DFT results

formula, symmetry, functional, remark, ΔHf [eV/atom]
intermetallic Zr₂AgAl, "P4/mmm, tetragonal", DFT-HSE06, -, -0.27
intermetallic YCuIn₅, "P4/mmm, tetragonal", DFT (LDA), -, -0.27
TaNbN (tantalum niobium nitride), "P4/nmm, tetragonal", DFT-PBEsol, -, -0.82
W5MoN6, P-6m2, BEEF-vdW, -, -0.04
intermetallic Fe₂CoPtNi₂, "P4mm, tetragonal", optB88-vdW, doubtful: it includes the strain energy of another functional's geometry, -0.01
Ta6TiVCo4, Amm2, DFT-PBEsol, -, -0.23
Pt₆Zn₂N (platinum zinc nitride), "P4/mmm, tetragonal", vdW-DF, doubtful: it includes the strain energy of another functional's geometry, 0.02
HfSiGe2O8, Pmmm, DFT-r2SCAN, -, -2.40